Simulation summary

Calculations on polar orthorhombic ZrO₂ (space group 29) with cation-site Pb at 6.25% and compensating O vacancies on 3.12% of the O sublattice (stress-free, one quasi-random Zr30Pb2O62 cell, uniform polarization reversal with oxygen crossing the cation planes, through Pbcm) with r²SCAN+rVV10 yield a saddle-point volume per cation site of 33.48 Å^3 and a computed E_g (at the transition state) of 3.20 eV.
Calculations on the elementary step C₂H₄_ad → 2 CH₂_ad on Si-terminated TaSi₂(10-12) with rev-vdW-DF2 (remark: this method missed its lab check; the surface itself rearranges) yield an activation energy (E_a) relative to the adsorbed reactant state of 0.95 eV and an E_TS relative to the gas-phase reactant of -0.11 eV.
Calculations on a single Pt adatom on TiN(111), with a full layer of F in the places of the next N (including any reaction with the surface) with GGA-PBEsol (remark: the same calculation in r2SCAN+rVV10 missed its lab check; it reacts with the surface, and a lower structure may well be missing; the program warned about an electronic state; an idealized termination) yield an adsorption energy relative to the isolated gas-phase atom (positive = exothermic) of 3.77 eV.
With r²SCAN on r²SCAN+rVV10 geometries, we obtain for a surface F atom (bonded to Hf; 0.5 Å below the adsorbate-free surface's top heavy atom) beside intact adsorbed MeOH on fluorinated monoclinic HfO2(-111), with 18.3 F per nm² (coverage 0.76 per nm²) (remark: the surface is metastable, as it has a lower form; a bond of the surface opens) a Q_Bader of F (ground state) of -0.68 e and a Bader charge on F in the core-hole state, including the charge of the hole of 0.05 e.
With r²SCAN-D4//PBE0-D3(BJ), we obtain for the gas-phase reaction [InCl3]2 → 2 InCl3 a dissociation enthalpy ΔH at 298 K of 126.0 kJ mol⁻¹.
Calculations on an In atom (bonded to 5 O; 2.81 Å from the defect) at interstitial H (charge -1; as a hydroxyl; nearest metals Ga at 2.4 Å, Ga at 2.6 Å, Zn at 2.6 Å, In at 2.7 Å and In at 2.8 Å) in amorphous In-Ga-Zn-O (In:Ga:Zn = 5:1:3) with LAK on r²SCAN geometries (remark: such values missed their lab check, which had only other elements; a learned potential made the glass; it may ionize in a larger cell; metals trap two of the electrons, and in HSE06 such forms are almost never as stable as charge +1; includes a lasting rearrangement of the glass) yield a quadrupole coupling constant C_Q of ¹¹⁵In of -132 MHz.
Calculations on the aqueous half-reaction [Cu(CH4N2O)(H2O)5]²⁺ + e⁻ ⇌ [Cu(CH4N2O)(H2O)2]⁺ + 3 H2O (ligand, in any protonation state: urea) with ωB97M-V/SMD//B3LYP-D4 with no outer waters and a literature proton hydration energy (remark: this method missed its lab check; the method's mean absolute error on like measurements is 0.49 V) yield a standard potential E° vs. SHE of 0.68 V.
Calculations on wurtzite AlN co-doped with Mg (16.7% of cation sites) and Ta (8.33% of cation sites) ((0001) film at +2% biaxial strain, one quasi-random Al36Mg8Ta4N48 cell, uniform polarization reversal through the layered hexagonal structure) with GGA-PBEsol (remark: not checked against measurements) yield an energy barrier for polarization reversal of 151.9 meV per formula unit, a reaction energy of polarization switching, E_final − E_initial, without dopant rearrangement of 6.1 meV per formula unit and a c-axis spontaneous polarization, half the polarization change on switching of 114.8 μC/cm².
Calculations on titanium displaced off-center from the cobalt lattice site in cobalt disilicide (CoSi₂) in Fm-3m with LAK + defect scattering theory (remark: not checked against measurements) yield a residual resistivity increase per at.% of defects, dilute limit of 18.3 μΩ cm per at.%.
Calculations on As on Si's site next to interstitial H in α-quartz SiO2 in P3221 (charge +1, spin 1/2, about C1 symmetry, nucleus: H with 1 O at 0.99 Å, part of the defect, 2.73 Å from the atom with the most spin) with HSE (remark: this charge is never the stable one) yield a ¹H isotropic hyperfine coupling constant of 7.54 MHz, a ¹H dipolar hyperfine coupling T (A∥ = a_iso + 2T) of 9.79 MHz, a local spin population from Voronoi analysis of 0.015 electrons, a s-orbital spin population in the atom's PAW sphere of 0.002 electrons and a p-projected spin magnetization within the atom's PAW sphere of 0.002 electrons.
With r²SCAN-D4/SMD//B3LYP-D4, we obtain for the aqueous cleavage of the Si-N bond of Si(NH2)(OH)2-N(SiH3)2 (a cluster model of silicon nitride) by HF with H3O⁺ (3 further explicit waters, etchant at 1 mol/L, its parts already together, associative path) (remark: this method missed its lab check; the change with temperature is unreliable; probably overstates the barrier, as another protonated group would leave first; ωB97M-V's Si-N barriers are far below those from measured etch rates) a log10 of the pseudo-first-order Eyring rate constant per bond in s⁻¹ at 80 °C and 1 mol/L preassociated etchant of 9.4.
Calculations on a Si monovacancy in titanium monosilicide (TiSi) in Pnma with GGA-PBEsol (remark: the same calculation in r2SCAN missed its lab check on diffusion in compounds) yield an a-axis diffusion barrier of 2.81 eV, a sum of defect formation energy and migration barrier along a, stoichiometric crystal at 300 °C of 5.20 eV, an E_m along b of 0.68 eV, an E_f + E_m for diffusion along [010], stoichiometric crystal at 300 °C of 3.06 eV, a c-axis migration barrier of 2.81 eV and a Q∥c (formation plus migration), stoichiometric crystal at 300 °C of 5.20 eV.
Calculations on As replacing Al in wurtzite aluminum nitride in P6₃mc (charge +2, no free-carrier scattering, 1e20 defects/cm³, averaged over directions) with PBEsol (partly with r²SCAN force constants) + T-matrix and Boltzmann transport (remark: the same calculation in r2SCAN missed its lab check on dopants that give free carriers; the defect's scattering is probably a little low) yield a lattice thermal conductivity κ_L at 300 K for a boundary mean free path of 20 nm of 28.5 W/m·K, a lattice thermal conductivity κ_L at 300 K for a boundary mean free path of 100 nm of 60.3 W/m·K and a lattice thermal conductivity κ_L at 300 K for a boundary mean free path of 1000 nm of 105 W/m·K.
With ωB97M-V//ωB97X-D3(BJ), we obtain for the reaction CoF₂(g) + e⁻ → CoF⁺(g) + F⁻(g) + e⁻ (remark: not checked against measurements) a thermochemical reaction threshold ΔE(0 K) of 10.62 eV.
With harmonic transition-state theory on r²SCAN+rVV10//rev-vdW-DF2, we obtain for the reaction Ni(tmeda)Cl2* + H* → Ni(tmeda)Cl* + HCl* on Ni-terminated δ-Ni2Si(100) (axes b < a < c) (tmeda: tetramethylethylenediamine) (remark: the same calculation in rev-vdW-DF2 missed its lab check on barriers; only an estimate, as no saddle converged) a log10 of the forward rate coefficient in s⁻¹ per surface site at 200 °C, for unit coverages of the reactants of 5.9, a log10 of the forward rate coefficient in s⁻¹ per surface site at 300 °C, for unit coverages of the reactants of 7.5, a log10 of the forward rate coefficient in s⁻¹ per surface site at 400 °C, for unit coverages of the reactants of 8.6 and a log10 of the reverse rate constant in s⁻¹ at 300 °C, per site at unit coverages of 3.4.
Calculations on interstitially incorporated Cu in amorphous Ta₄N (relaxed from the largest voids, mean over sites) with RPBE on r²SCAN geometries (remark: the same calculation in r2SCAN missed its lab check; a learned potential made the glass; single hops understate the barrier to diffusion) yield an activation energy of the lowest-barrier elementary jump of 1.96 eV and a solution energy at the transition state of the lowest-barrier hop (bulk Cu reference) of 1.79 eV.
Calculations on F at an interstitial site in a-In₂O₃ (at a site where it rests at charge -1 as a fluoride ion, with F bonded to In at 2.15 Å, In at 2.19 Å, Fermi level at the conduction band minimum, against ½F2) with HISS (remark: a learned potential made the glass; not checked against measurements; one site in one model) yield an E_form, charge state -1 of -3.06 eV.
Calculations on a vacant O site at the (100)-oriented 180° domain wall in tetragonal-phase BaTiO₃ (with a and b clamped to SrTiO3, charge +2, defect at (0.5, 0.5, 0) of the non-polar parent's cell, one defect per 65 Å² of wall, wall moving held flat) with r²SCAN on r²SCAN+rVV10 geometries (remark: not checked against measurements; the defect partly reverses its neighbours; uncorrected for its images' field, which can attract the wall) yield a barrier to the wall stepping through the defect in the more favorable direction of 0.165 eV, a harder-direction activation barrier for a domain-wall step across the defect of 0.166 eV, a largest overall uphill energy for the domain wall to get past the defect, easier of the two directions of 0.345 eV and an E_a for domain-wall motion past the defect (overall, hard direction) of 0.346 eV.
With rev-vdW-DF2, we obtain for an ordered monolayer of the alkene C14H12 (Si-H* + R-CH=CH2 → Si-CH2CH2R*, R = biphenyl-4-yl) on H-terminated Si(100)-(2×1) (one H per dimer atom) (3.38 molecules per nm², 2 per cell) (remark: this kind of calculation missed its lab check) an adlayer thickness from the outermost atom of the uncoated surface to that of the adsorbates, disregarding hydrogen of 9.1 angstrom.
With rev-vdW-DF2//r²SCAN+rVV10, we obtain for the removal of one surface atom as SiF4(g) on rearranged form of amorphous Si3N4 with F and NH, after replacing 1.7 N per nm² by 3 F each (1.16 nm² cell) (remark: not checked against measurements; a rebuilt layer, which a real surface needn't reach; an upper bound; one patch of a glass that a learned potential made) a ΔE_removal at the most favorable site found, with any ligands drawn from the surface of 4.66 eV.
With r²SCAN+rVV10, we obtain for Ge:HfO₂ in the antipolar Pbca phase, 18.8 cation% Ge (stress-free, one quasi-random Hf26Ge6O64 cell) an effective coordination of Ge atoms of 5.1, a mean bond length around Ge of 1.898 angstrom, an effective coordination of Hf atoms of 6.7, a mean bond length around Hf of 2.123 angstrom, an effective coordination of O atoms of 3.1 and a mean bond length around O of 2.069 angstrom.
Calculations on the gas-phase dissociative ionization e⁻ + V(SH)3 → V(SH)2 + SH⁺ + 2 e⁻ with ωB97M-V//ωB97X-D3(BJ) (remark: not checked against measurements) yield a thermochemical reaction threshold ΔE(0 K) of 13.11 eV.
With HSE06 on r²SCAN geometries, we obtain for SiGe (F-43m) with Ga on 3.12% of the Ge sites (7.3×10²⁰ cm⁻³) (ordered alloy, periodic array of neutral dopants, at the undoped r2SCAN lattice, no spin-orbit coupling) (remark: not checked against measurements) a dopant-induced VB edge shift (host-core reference) of 0.125 eV, a Bloch character retained by the valence band edge of 97 %, an atom-projected weight of Ga at the valence band edge E_V of 3.5 %, a change in CBM energy due to doping, with the host atom cores as reference of 0.054 eV, an unfolded spectral weight of the conduction band minimum of 99 % and a gallium character of the conduction band edge of 1.0 %.
Calculations on an orthorhombic (Pca2_1) Hf₀.₅Zr₀.₅O₂(111) ferroelectric capacitor with Ru(0001) electrodes at zero bias (6 cation planes thick, ordered alloy, hcp Ru strained to fit the film, abrupt single-domain model, polarization counted from cubic fluorite, with Y in place of all the outermost cations and 1/2 O removed for each outermost cation at its top interface, at the top electrode) with LDA on r²SCAN+rVV10 geometries (remark: the same calculation in r2SCAN+rVV10 missed its lab check; includes any change in the interface's bonding) yield a change in electron barrier height on polarisation reversal (pointing away from the electrode minus towards it) of 0.46 eV.